DFT results

## beta-Si3N4 in P63/m, C on Si's site next to P on Si's site, charge +1, atom: N with 1 P at 1.55 Å and 1 Si at 1.67 Å, 1.5 Å from the defect
r²SCAN ΔSCF results
remark: such values missed their lab check
N 1s BE shift referenced to the same crystallographic site in the pristine host: -0.70 eV
N 1s binding energy minus its site-averaged value in the defect-free lattice: -1.00 eV
initial-state component of the nitrogen 1s XPS chemical shift, referenced to the same crystallographic site in the defect-free host: -0.59 eV
final-state relaxation contribution to the N 1s BE shift from the perfect-lattice value at the same site: -0.11 eV

## SiO2(101) (α-cristobalite, single SiOH: 4.9 nm⁻²), N atom (in C2H8NOSi; bonded to 2 C and Si) of the adsorbed product of the step O-SiH(NMe2)2* + H2O → O-SiH(NMe2)(OH)* + HNMe2 (earlier: SiH(NMe2)3 binds at O-H and loses NMe2 as HNMe2), areal coverage of 0.61 per square nanometer
r²SCAN ΔSCF on r²SCAN+rVV10 geometries results
remark: not checked against measurements; the product may have lower forms
N 1s core-level shift relative to N bonded to 2 C and Si in gas-phase SiH(NMe2)3: 0.47 eV
initial-state contribution to the N 1s core-level shift relative to N bonded to 2 C and Si in gas-phase SiH(NMe2)3: 0.89 eV
final-state (screening) part of the N 1s shift (relative to N bonded to 2 C and Si in gaseous SiH(NMe2)3): -0.42 eV